Computed values

compound & symmetry & system & method & remark & result \\
\hline
(010)-oriented Ag$_5$Ba$_3$ surface & Cmcm & t$_{film}$ = 11.6 Å & HSE06 & - & calculated band gap 0.00 eV \\
SnZrS$_4$ & Pmn2$_1$ & Mo on the Sn site (MoSn), substituted fraction x = 1/4 & SevenNet-0 (machine-learned potential) & doubtful: it includes the strain energy of another functional's geometry & substitution energy -0.23 eV \\
Al$_4$In$_4$As$_3$Sb$_5$ & Cm & neutral Al vacancy (VAl) (next to 2 As and 2 Sb), 32 atoms per supercell, pure elements as reference & PET-OMat-S (machine-learned potential) & - & formation energy 2.49 eV \\
(110)-oriented InPd$_2$Zr surface & P4/mmm & t$_{film}$ = 7.2 Å & LDA & - & work function 4.18 eV \\
Ga$_3$Zr$_2$Mg$_3$ & Pmmm & neutral Mg vacancy (VMg) (site 2 of 3), 32 atoms per supercell, pure elements as reference & PBEsol & - & formation energy 1.34 eV \\
Pt$_5$Ta & - & slab cut parallel to the (110) plane, approx. thickness: 14 Å, orientation: {311} (parent cubic basis), substitution: Ni for outermost Pt & HSE06 & - & calculated band gap 0.00 eV \\
MoSc$_2$CaO$_6$ & R3 & Cl on the O site (ClO) (4-fold site), substituted fraction x = 1/24 & r²SCAN+rVV10 & doubtful: it includes the strain energy of another functional's geometry & substitution energy 2.64 eV \\
Ruddlesden-Popper ZrBa$_2$O$_4$ & - & Cs on the Ba site (CsBa), substituted fraction x = 1/10 & r2SCAN & - & largest spin moment on one atom 0.190 μB \\